Simulation summary

Pt₄S₃Se₄Te in Cm, neutral Se vacancy (V_{Se}) (site 1 of 4), 24-atom cell, chemical potentials of the pure elements | r2SCAN (remark: doubtful: it includes the strain energy of another functional's geometry) | E_f 1.37 eV
intermetallic Mg₃ZnIn in C2/m, neutral Mg vacancy (V_{Mg}) (next to 1 In, 7 Mg and 5 Zn), 30-atom cell, chemical potentials of the pure elements | HSE06 (remark: doubtful: it includes the strain energy of another functional's geometry) | E_f 0.56 eV
scandium aluminum niobium oxide Sc₂AlNbO₇ in Cm, (010) facet, 4.4 Å thick layer | HSE06 | calculated minimum direct band gap 5.057 eV
PtCu2Al in I-4m2, Si substituting for Al, 1 in 8 | r2SCAN+SOC | density of states within about 0.4 eV of the Fermi energy 0.337 states/eV per atom